Simulation summary

When the reaction O-H* + SiH3(NiPr2) → O-SiH2(NiPr2)* + H2 (SiH3(NiPr2) = (diisopropylamino)silane) on OH-terminated amorphous SiO2 (4.1 OH nm⁻²) (1.45 nm² supercell, gas pressure 10 Pa) is calculated with transition-state theory on optB88-vdW//r²SCAN+rVV10 (remark: r2SCAN+rVV10 missed its lab check on sticking probabilities; one patch of a glass that a learned potential made; the adsorbed and transition states count from slightly different forms of the surface; the slab has a lower form; with estimated vibrations), the log10 of the net turnover frequency in s⁻¹ at 150 °C, neglecting competing reactions is -7.0, the log10 of the net turnover frequency in s⁻¹ at 250 °C, neglecting competing reactions is -5.8, the log10 of the net turnover frequency in s⁻¹ at 350 °C, neglecting competing reactions is -5.3 and the log10 of the net turnover frequency in s⁻¹ at 450 °C, neglecting competing reactions is -5.0.

We ran transition-state theory on optB88-vdW//r²SCAN+rVV10 on the reaction RuO4 → RuO3* + O* at a full inhibitor layer of thiophene (bound by thiophene → C4H4S*; 2.5 per nm²) on clean (0001) surface of ruthenium (1.57 nm² supercell, gas pressure 10 Pa) (remark: not checked against measurements; an unconfirmed saddle; other bonds change too; with estimated vibrations) and found that its log10 of the net turnover frequency in s⁻¹ at 150 °C, neglecting competing reactions is 3.5, its log10 of the net turnover frequency in s⁻¹ at 250 °C, neglecting competing reactions is 3.0 and its log10 of the net turnover frequency in s⁻¹ at 350 °C, neglecting competing reactions is 2.6.

When the reaction C11H19O2* + H2O → Hthd + OH* at a full inhibitor layer of 2,2,6,6-tetramethyl-3,5-heptanedione (enol) (bound by Hthd → C11H19O2* + ½ H2; 1.3 per nm²) on clean (110) surface of tungsten (1.48 nm² supercell, gas pressure 10 Pa) is calculated with transition-state theory on rev-vdW-DF2//r²SCAN+rVV10 (remark: r2SCAN+rVV10 missed its lab check on layers' densities and losses; a higher saddle may lie on the way), the log10 of the net turnover frequency in s⁻¹ at 150 °C, neglecting competing reactions is -20.0, the log10 of the net turnover frequency in s⁻¹ at 250 °C, neglecting competing reactions is -14.5, the log10 of the net turnover frequency in s⁻¹ at 350 °C, neglecting competing reactions is -10.8 and the log10 of the net turnover frequency in s⁻¹ at 450 °C, neglecting competing reactions is -8.1.

We ran transition-state theory on rev-vdW-DF2//r²SCAN+rVV10 on the reaction C5H13O2Si* + H2O → C5H14O3Si + H* at a full inhibitor layer of trimethoxy(propyl)silane (bound by Si(nPr)(OMe)3 → SiC5H13O2* + CH2O* + ½ H2; 2.0 per nm²) on clean (110) surface of molybdenum (1.54 nm² supercell, gas pressure 10 Pa) (remark: r2SCAN+rVV10 missed its lab check on layers' densities and losses; a higher saddle may lie on the way; a lower path may exist; the loss may only thin the layer; with estimated vibrations) and found that its log10 of the net turnover frequency in s⁻¹ at 150 °C, neglecting competing reactions is -16.1, its log10 of the net turnover frequency in s⁻¹ at 250 °C, neglecting competing reactions is -12.8, its log10 of the net turnover frequency in s⁻¹ at 350 °C, neglecting competing reactions is -10.5 and its log10 of the net turnover frequency in s⁻¹ at 450 °C, neglecting competing reactions is -8.8.

We ran transition-state theory on HSE06-D3(BJ)//r²SCAN+rVV10 on the reaction Hf(NEtMe)4 → HfC12H32N4(H)* (in which the surface's O-H bond parts, with what it took from the surface in brackets; Hf(NEtMe)4 = tetrakis(ethylmethylamido)hafnium) on OH-terminated amorphous Al2O3 (7.2 OH nm⁻²) (2.22 nm² supercell, gas pressure 10 Pa) (remark: r2SCAN+rVV10 missed its lab check on sticking probabilities; includes a surface proton's move; no saddle was found; one patch of a glass that a learned potential made; the product can fall back, so it assumes a further step that takes 1 s; the slab has a lower form) and found that its log10 of the net turnover frequency in s⁻¹ at 150 °C, neglecting competing reactions is 4.1, its log10 of the net turnover frequency in s⁻¹ at 250 °C, neglecting competing reactions is 4.0, its log10 of the net turnover frequency in s⁻¹ at 350 °C, neglecting competing reactions is 1.1 and its log10 of the net turnover frequency in s⁻¹ at 450 °C, neglecting competing reactions is -1.5.

When the reaction N-H* + Mo(NtBu)2(NMe2)2 → N-Mo(NtBu)2(NMe2)* + HNMe2 (Mo(NtBu)2(NMe2)2 = bis(tert-butylimido)bis(dimethylamido)molybdenum) at a full inhibitor layer of acetylacetone (enol) (bound by Hacac + NH2* → C5H7O2* + NH3; 3.4 per nm²), less one molecule per cell, on amorphous Si3N4 with surface densities of 4.3 NH2 and 4.3 NH per nm² (1.16 nm² supercell, gas pressure 10 Pa) is calculated with transition-state theory on r²SCAN+rVV10 (remark: not checked against measurements; crowded by its periodic images; from a constrained structure, not a true saddle; its edge-sharing tetrahedra may be unusually reactive; one patch of a glass that a learned potential made; the slab has a lower form; with estimated vibrations), the log10 of the net turnover frequency in s⁻¹ at 150 °C, neglecting competing reactions is -33.5, the log10 of the net turnover frequency in s⁻¹ at 250 °C, neglecting competing reactions is -28.1 and the log10 of the net turnover frequency in s⁻¹ at 350 °C, neglecting competing reactions is -24.4.

When the reaction [C5H7O2]* + MoCl5 → Cl* + [C5H7O2]MoCl4* at a full inhibitor layer of acetylacetone (enol) (bound by Hacac + OH* → C5H7O2* + H2O; 3.3 per nm²), less one molecule per cell, on OH-terminated amorphous HfO2 (6.7 OH nm⁻²) (1.19 nm² supercell, gas pressure 10 Pa) is calculated with transition-state theory on optB88-vdW//r²SCAN+rVV10 (remark: not checked against measurements; its electronic state is in doubt; one patch of a glass that a learned potential made; the product can fall back, so it assumes a further step that takes 1 s; with estimated vibrations), the log10 of the net turnover frequency in s⁻¹ at 250 °C, neglecting competing reactions is -11.3, the log10 of the net turnover frequency in s⁻¹ at 400 °C, neglecting competing reactions is -11.9 and the log10 of the net turnover frequency in s⁻¹ at 550 °C, neglecting competing reactions is -12.2.

When the reaction MoOCl4 → MoOCl3* + Cl* at a full inhibitor layer of butanethiol (bound by BuSH → C4H9S* + ½ H2; 5.6 per nm²) on bare TiN(100) (1.78 nm² cell, gas at 10 Pa) is calculated with transition-state theory on r²SCAN+rVV10 (remark: not checked against measurements; from a constrained structure, not a true saddle; its electronic state is in doubt; other bonds change too; the adsorbed precursor is ionized, so this holds only at about one per cell; the inhibitors move aside, over an unknown barrier; the product can fall back, so it assumes a further step that takes 1 s; the reference layer relaxed to a lower form; with estimated vibrations), the log10 of the net turnover frequency in s⁻¹ at 250 °C, neglecting competing reactions is -14.3, the log10 of the net turnover frequency in s⁻¹ at 400 °C, neglecting competing reactions is -14.0 and the log10 of the net turnover frequency in s⁻¹ at 550 °C, neglecting competing reactions is -14.1.

We ran transition-state theory on optB88-vdW//r²SCAN+rVV10 on the reaction [C5H9O2]* + Hf(NMe2)4 → NMe2* + [C5H9O2]Hf(NMe2)3* (Hf(NMe2)4 = tetrakis(dimethylamido)hafnium) at a full inhibitor layer of pivalic acid (bound by tBuCOOH → C5H9O2* + ½ H2; 3.4 per nm²) on clean (111) surface of copper (1.48 nm² supercell, gas pressure 10 Pa) (remark: not checked against measurements; from a constrained structure, not a true saddle; with estimated vibrations) and found that its log10 of the net turnover frequency in s⁻¹ at 150 °C, neglecting competing reactions is -23.8, its log10 of the net turnover frequency in s⁻¹ at 250 °C, neglecting competing reactions is -20.3 and its log10 of the net turnover frequency in s⁻¹ at 350 °C, neglecting competing reactions is -17.9.